First-principles data

When the (110) surface of Sc4GeTe4 in C2/m (11.3 Å film) is calculated with PET-MAD-S 1.6 (machine-learned potential), the surface energy is 1.02 J/m².

We ran MACE-MPA-0 (machine-learned potential) on the (10-10) surface of Nb2RuAl3 in P63/mmc (4.5 Å film) and found that its surface energy is 1.77 J/m².

We ran DFT (PBEsol) on the (010) surface of La2Co2Ge2N in C2/m (3.9 Å film) and found that its surface energy is 1.50 J/m².

When the Nb$_3$N$_2$(0001) surface in R-3c, rhombohedral (10.3 Å thick film) is calculated with LDA (VWN) (remark: doubtful: it includes the strain energy of another functional's geometry), the surface energy is 2.90 J/m².